First-principles data

amorphous InGaZnO4 (cooled at 3 K/ps), O atom (of a hydroxyl; neighbours Ga at 1.93 Å (which has 4 O), In at 2.25 Å (5 O), Zn at 2.27 Å (4 O); H at 1.018 Å; 1.02 Å from the defect) at interstitial H (charge -1; as a hydroxyl; nearest metals Zn at 2.4 Å, Ga at 2.5 Å, In at 2.6 Å, In at 2.7 Å and Zn at 3.0 Å) by r²SCAN (remark: such values missed their lab check; a learned potential made the glass; it may ionize in a larger cell; metals trap two of the electrons, and in HSE06 such forms are almost never as stable as charge +1; includes a lasting rearrangement of the glass) -> ¹⁷O quadrupole coupling constant (C_Q) -4.36 MHz, asymmetry parameter η of the electric field gradient tensor 0.43
In-Ga-Zn oxide (amorphous, 1:1:4 metal atomic ratio), O atom (of a hydroxyl; neighbours Zn at 2.01 Å (which has 4 O), Zn at 2.09 Å (5 O), In at 2.21 Å (6 O); H at 0.974 Å; 0.97 Å from the defect) at interstitial H (charge +1; as a hydroxyl; nearest metals Zn at 2.3 Å, Zn at 2.5 Å, Zn at 2.5 Å, In at 2.6 Å and Ga at 2.7 Å) by LAK on r²SCAN geometries (remark: such values missed their lab check; a learned potential made the glass) -> ¹⁷O quadrupole coupling constant (C_Q) -5.04 MHz, asymmetry parameter η of the electric field gradient tensor 0.40
amorphous In-Zn-O with In:Zn = 1:2, O atom (neighbours Zn at 1.99 Å (which has 5 O), Zn at 2.00 Å (4 O), Zn at 2.01 Å (4 O), In at 2.15 Å (5 O); 2.54 Å from the defect) at interstitial H (charge -1; as H on metal; nearest metals Zn at 1.6 Å, Zn at 1.8 Å, Zn at 2.3 Å, Zn at 3.1 Å and In at 3.3 Å) by LAK on r²SCAN geometries (remark: such values missed their lab check; a learned potential made the glass; usually not the lowest form at this charge; includes a lasting rearrangement of the glass) -> ¹⁷O quadrupole coupling constant (C_Q) -1.92 MHz, asymmetry parameter η of the electric field gradient tensor 0.81
amorphous In-Zn-O with In:Zn = 2:1, O atom (bonded to 3 In and 1 Zn; 2.74 Å from the defect) at an O vacancy holding one H (charge -1; as H on metal; the missing O was bonded to 3 In; nearest metals In at 2.0 Å, In at 2.0 Å, In at 2.2 Å, In at 3.3 Å and In at 3.8 Å) by LAK on r²SCAN geometries (remark: such values missed their lab check; a learned potential made the glass; the structure isn't a minimum in HSE06; it may ionize in a larger cell; metals trap two of the electrons, and in HSE06 such forms are almost never as stable as charge +1; includes a lasting rearrangement of the glass) -> ¹⁷O quadrupole coupling constant (C_Q) 2.68 MHz
In-Ga-Zn oxide (amorphous, 3:1:2 metal atomic ratio), O atom (bonded to 2 In and 2 Zn at 1.89 to 2.34 Å), defect-free, quenched sample 7 by r²SCAN with semicore states (remark: such values missed their lab check; a learned potential made the glass) -> ¹⁷O quadrupole coupling constant (C_Q) 2.67 MHz
amorphous Ga-Zn oxide (Ga:Zn = 2:1), O atom (bonded to 2 Ga and 1 Zn at 1.84 to 1.99 Å), defect-free, quenched sample 1 by LAK on r²SCAN geometries (remark: such values missed their lab check; a learned potential made the glass) -> ¹⁷O quadrupole coupling constant (C_Q) 5.14 MHz
amorphous In-Ga oxide (In:Ga = 3:1), O atom (bonded to 1 In and 2 Ga at 1.81 to 2.24 Å), defect-free, quenched sample 2 by LAK on r²SCAN geometries (remark: such values missed their lab check; a learned potential made the glass) -> ¹⁷O quadrupole coupling constant (C_Q) 5.35 MHz
amorphous In-Ga-Zn oxide (In:Ga:Zn = 2:1:1), O atom (bonded to 2 In and 2 Zn; 3.63 Å from the defect) at an O vacancy (charge 0; the missing O was bonded to 2 In and 2 Zn; nearest metals In at 1.3 Å, In at 1.8 Å, Zn at 2.3 Å, Zn at 2.7 Å and Ga at 3.5 Å) by LAK on r²SCAN geometries (remark: such values missed their lab check; a learned potential made the glass; includes a lasting rearrangement of the glass) -> ¹⁷O quadrupole coupling constant (C_Q) -1.74 MHz
In-Ga-Zn oxide (amorphous, 3:1:1 metal atomic ratio), O atom (bonded to 2 In and 2 Zn at 1.95 to 2.18 Å), defect-free, quenched sample 3 by HSE06 on r²SCAN geometries (remark: such values missed their lab check; a learned potential made the glass) -> ¹⁷O quadrupole coupling constant (C_Q) -2.18 MHz
amorphous In-Ga-Zn oxide (In:Ga:Zn = 1:1:2), O atom (neighbours Ga at 1.91 Å (which has 3 O), Zn at 2.11 Å (4 O), In at 2.12 Å (5 O), In at 2.31 Å (6 O); 2.36 Å from the defect) at an O vacancy (charge 0; the missing O was bonded to 1 In, 1 Ga and 1 Zn; nearest metals Ga at 1.4 Å, In at 1.8 Å, Zn at 2.4 Å, Zn at 3.2 Å and Zn at 3.3 Å) by r²SCAN (remark: such values missed their lab check; a learned potential made the glass; the sign means little, as η is near 1) -> ¹⁷O quadrupole coupling constant (C_Q) 3.24 MHz, asymmetry parameter η of the electric field gradient tensor 0.95
amorphous In-Ga-O with In:Ga = 1:1, O atom (bonded to 2 In and 1 Ga at 1.82 to 2.14 Å), defect-free, quenched sample 2 by r²SCAN with semicore states (remark: such values missed their lab check; a learned potential made the glass) -> ¹⁷O quadrupole coupling constant (C_Q) 5.73 MHz
In-Ga-Zn oxide (amorphous, 10:1:1 metal atomic ratio), O atom (bonded to 3 In and 1 Ga; 3.51 Å from the defect) at interstitial H (charge +1; as a hydroxyl; nearest metals In at 2.6 Å, In at 2.6 Å, In at 3.0 Å, In at 3.1 Å and In at 3.2 Å) by LAK on r²SCAN geometries (remark: such values missed their lab check; a learned potential made the glass; includes a lasting rearrangement of the glass) -> ¹⁷O quadrupole coupling constant (C_Q) 3.25 MHz
amorphous In-Ga-Zn oxide (In:Ga:Zn = 5:1:6), O atom (bonded to 2 In and 2 Zn; 2.92 Å from the defect) at interstitial H (charge -1; as H on metal; nearest metals In at 1.9 Å, In at 2.0 Å, In at 2.2 Å, Zn at 2.9 Å and In at 3.5 Å) by r²SCAN (remark: such values missed their lab check; a learned potential made the glass; usually not the lowest form at this charge; includes a lasting rearrangement of the glass) -> ¹⁷O quadrupole coupling constant (C_Q) -1.25 MHz, asymmetry parameter η of the electric field gradient tensor 0.61
amorphous In-Ga-Zn oxide (In:Ga:Zn = 4:2:3), O atom (bonded to 1 In and 1 Ga at 1.78 to 2.05 Å), defect-free, quenched sample 4 by LAK on r²SCAN geometries (remark: such values missed their lab check; a learned potential made the glass) -> ¹⁷O quadrupole coupling constant (C_Q) 4.50 MHz
In-Ga-Zn oxide (amorphous, 2:2:1 metal atomic ratio), O atom (bonded to 1 In and 2 Ga at 1.85 to 2.27 Å), defect-free, quenched sample 5 by LAK on r²SCAN geometries (remark: such values missed their lab check; a learned potential made the glass) -> ¹⁷O quadrupole coupling constant (C_Q) 5.07 MHz
amorphous In-Ga-O with In:Ga = 1:5, O atom (bonded to 3 Ga; 2.95 Å from the defect) at interstitial H (charge -1; as H on metal; nearest metals Ga at 1.7 Å, In at 2.0 Å, Ga at 3.1 Å, Ga at 3.2 Å and Ga at 3.2 Å) by HSE06 on r²SCAN geometries (remark: such values missed their lab check; a learned potential made the glass; usually not the lowest form at this charge; includes a lasting rearrangement of the glass) -> ¹⁷O quadrupole coupling constant (C_Q) 5.08 MHz
amorphous Ga$_{2}$O$_{3}$, O atom (bonded to 3 Ga; 3.01 Å from the defect) at interstitial H (charge -1; as a hydroxyl; nearest metals Ga at 2.4 Å, Ga at 2.7 Å, Ga at 2.8 Å, Ga at 2.9 Å and Ga at 3.1 Å) by LAK on r²SCAN geometries (remark: such values missed their lab check; a learned potential made the glass; metals trap two of the electrons, and in HSE06 such forms are almost never as stable as charge +1) -> ¹⁷O quadrupole coupling constant (C_Q) 5.45 MHz
In-Ga-Zn oxide (amorphous, 1:2:1 metal atomic ratio), O atom (bonded to 2 Ga and 1 Zn at 1.87 to 1.96 Å), defect-free, quenched sample 4 by LAK on r²SCAN geometries (remark: such values missed their lab check; a learned potential made the glass) -> ¹⁷O quadrupole coupling constant (C_Q) 4.31 MHz
amorphous In-Zn-O with In:Zn = 1:1, O atom (bonded to 2 In and 2 Zn at 1.97 to 2.09 Å), defect-free, quenched sample 2 by LAK on r²SCAN geometries (remark: such values missed their lab check; a learned potential made the glass) -> ¹⁷O quadrupole coupling constant (C_Q) -1.17 MHz
In-Ga-Zn oxide (amorphous, 2:1:2 metal atomic ratio), O atom (bonded to 2 Ga and 2 Zn; 3.01 Å from the defect) at interstitial H (charge +1; as a hydroxyl; nearest metals In at 2.5 Å, Ga at 2.7 Å, In at 2.7 Å, In at 2.9 Å and Ga at 2.9 Å) by LAK on r²SCAN geometries (remark: such values missed their lab check; a learned potential made the glass) -> ¹⁷O quadrupole coupling constant (C_Q) 3.55 MHz
amorphous In-Zn oxide (In:Zn = 1:3), O atom (bonded to 4 Zn; 3.09 Å from the defect) at an O vacancy holding one H (charge +1; as H on metal; the missing O was bonded to 2 In and 1 Zn; nearest metals Zn at 1.8 Å, In at 2.1 Å, Zn at 2.7 Å, In at 2.7 Å and Zn at 2.9 Å) by LAK on r²SCAN geometries (remark: such values missed their lab check; a learned potential made the glass; includes a lasting rearrangement of the glass) -> ¹⁷O quadrupole coupling constant (C_Q) 1.26 MHz
In-Ga-Zn oxide (amorphous, 4:1:1 metal atomic ratio), O atom (of a hydroxyl; neighbours In at 2.11 Å (which has 5 O), In at 2.15 Å (5 O); H at 0.990 Å; 0.99 Å from the defect) at interstitial H (charge +1; as a hydroxyl; nearest metals In at 2.6 Å, In at 2.6 Å, In at 2.7 Å, In at 3.2 Å and In at 3.5 Å) by LAK on r²SCAN geometries (remark: such values missed their lab check; a learned potential made the glass; the structure isn't a minimum in HSE06) -> ¹⁷O quadrupole coupling constant (C_Q) -5.22 MHz, asymmetry parameter η of the electric field gradient tensor 0.64